Within r²SCAN+rVV10, LaGeBr [R-3m] is found to have a monolayer ionization potential of 4.12 eV, a ΔE_vac across an isolated layer of 0.00 eV, a theoretical bandgap difference ΔEg (isolated layer minus bulk crystal) of 0.00 eV and a net magnetic moment per unit area of a freestanding monolayer of 0 μB per nm².